First-principles data

1. Hf3N [P6322], (0001) surface: r²SCAN surface energy 2.4 J/m²
2. rhodium hafnium fluoride (RhHfF7) [No. 14], (1 1 -1) face: r²SCAN surface energy 0.8 J/m²
3. zinc tungsten nitride (ZnWN2) [No. 186], (10-11) face: r²SCAN (remark: may be polar) surface energy 2.1 J/m²
4. V2Ru [I4/mmm], (102) surface: r²SCAN surface energy 3.1 J/m²
5. Hf5Al2C3 [R-3m], (01-12) surface: r²SCAN surface energy 2.0 J/m²
6. NbTe2I2 [No. 12], (1 1 -2) face: r²SCAN+rVV10 surface energy 0.2 J/m²
7. BeGaAlGeN4 [No. 7], (1 1 0) face: r²SCAN surface energy 1.9 J/m²
8. BiTaO4 [Pnna], (010) surface: r²SCAN (remark: may be polar) surface energy 1.6 J/m²
9. V-Fe-Sn compound VFeSn [No. 216], (2 1 0) face: r²SCAN surface energy 1.5 J/m²
10. hafnium molybdenum nitride (Hf3MoN4) [No. 221], (3 1 0) face: r²SCAN surface energy 1.9 J/m²
11. baddeleyite-type TiO2, (1 1 -1) face: r²SCAN surface energy 1.0 J/m² [expt.: TiO2 (rutile, P42/mnm): mean surface energy = 2.2 J/m² (anhydrous surface)]
12. Co16Si7BP8 [No. 1], (1 1 0) face, ISPIN = 1: r²SCAN surface energy 2.1 J/m²
13. InAl3Te6 [P32], (10-10) surface: r²SCAN+rVV10 surface energy 0.5 J/m²
14. Ca2As2O7 [P21], (10-1) surface: r²SCAN surface energy 0.7 J/m²
15. SrLa5ZnW2O13Cl5 [No. 2], (0 1 -1) face: r²SCAN+rVV10 (remark: perhaps lowered by a distortion) surface energy 0.9 J/m²
16. Ir3GeSi2 [No. 62], (0 0 1) face: r²SCAN surface energy 2.1 J/m²
17. manganese cobalt iridium boride (Mn2Co8Ir10B) [No. 194], (0001) face: r²SCAN surface energy 1.8 J/m²
18. cesium cadmium aluminum arsenide (CsCdAl2As3) [No. 40], (1 2 0) face: r²SCAN surface energy 0.4 J/m²
19. Si5O4N4 [No. 31], (1 0 0) face: r²SCAN (remark: may be polar) surface energy 2.4 J/m²
20. La-Ni-Bi compound La2NiBi [No. 62], (1 0 0) face, ISPIN = 1: GGA-PBEsol surface energy 0.9 J/m²
21. lutetium silver iodide (LuAgI4) [No. 13], (1 0 0) face: r²SCAN (remark: may be polar) surface energy 0.2 J/m²
22. Ag2MgGeTe4 [No. 121], (0 0 1) face: r²SCAN+rVV10 surface energy 0.3 J/m²
23. Nb-Mn-Co compound NbMnCo [No. 74], (1 1 2) face: r²SCAN surface energy 2.5 J/m²
24. Sr-Ni-In compound SrNi3In2 [No. 191], (21-30) face, ISPIN = 1: r²SCAN surface energy 1.2 J/m²